crystal; symmetry; case; theory; remark; result
In4Ga2P5As; P3m1, no. 156; -; PET-OMat-S (machine-learned potential); -; bulk modulus 60 GPa
Sr4AgAs; P2/m, no. 10; fixed Ba4AgAs cell; HISS; -; density of states within about 0.2 eV of the Fermi level 0.551 states/eV per atom
ScSn2NbO6; Amm2; -; r2SCAN meta-GGA; without LO-TO splitting; highest zone-center phonon frequency 743 cm⁻¹
TiVCo2As2; P-4m2, no. 115; -; r2SCAN+rVV10; -; "density of states within about 0.2 eV of the Fermi level 0.420 states/eV per atom; spin polarisation near the Fermi level 92.40 %; largest spin moment on one atom 1.298 μB"
TaNi; P4/mmm; on the lattice of TaPd; r2SCAN meta-GGA; -; "density of states within about 0.2 eV of the Fermi level 0.858 states/eV per atom; mean Fermi velocity 4.557 10⁵ m/s; spin polarisation near the Fermi level -1.95 %; largest spin moment on one atom 0.322 μB; Drude plasma energy (mean over directions) 5.940 eV; Drude plasma energy (in the basal plane) 6.178 eV"
In3Al3PN5; P3m1; -; WC; -; density of states within about 0.4 eV of the Fermi level 0.120 states/eV per atom
RhCdIn; Imma, no. 74; -; r2SCAN meta-GGA; -; formation energy -0.36 eV per atom
Ga4NP2As; I-42m; +1.8% shear strain between [110] and [001]; GFN1-xTB (tight binding); -; "energy relative to the unstrained cell 1.028 meV/atom; shear stress 0.915 GPa"
RuTi2; I4/mmm, no. 139; -; DFT (PBEsol); -; "elastic constant C13 111.8 GPa; elastic constant C33 283.0 GPa; elastic constant C44 85.05 GPa; Poisson's ratio (Hill average) 0.285; longitudinal speed of sound in a polycrystal 6.348 km/s; transverse speed of sound in a polycrystal 3.479 km/s"
Ga5NPAs3; Cm, no. 8; -; r2SCAN+D3(BJ)-ATM; -; calculated band gap 0.30 eV
L12 PtPd3; Pm-3m, no. 221; (001) in-plane biaxial strain of -3%; DFT-LDA; without LO-TO splitting; highest zone-center phonon frequency 248 cm⁻¹
B4P3N; Imm2, no. 44; (010) in-plane biaxial strain of +1%; GFN1-xTB (tight binding); -; lowest optical phonon at the zone centre (negative if imaginary) -180.4 cm⁻¹
Sr3PBr3; Pm-3m, no. 221; -; r2SCAN meta-GGA; -; "density 3.715 g/cm³; mean distance to the nearest neighbour 3.101 Å; lattice constant a 6.201 Å; mean distance from the P site to its 6 nearest neighbours 3.101 Å"
TiIn3; I4/mmm, no. 139; -; r2SCAN meta-GGA; -; volume 21.0 Å³ per atom
Ta2Zr3; Fmmm; -; HSE06 hybrid DFT; -; formation energy 0.16 eV per atom
CaAlF6; Fm-3m, no. 225; -; DFT-LDA; -; lowest optical phonon at the zone centre (negative if imaginary) 42.98 cm⁻¹